First-principles data

Sr2PdSn6 (#164), (11-20)-oriented surface
functional: DFT-r2SCAN
electron work function: 3.62 eV

Zr12Fe11Si12 (#6), ISPIN = 1
functional: DFT-r2SCAN
atomic volume: 15.1 Å3/atom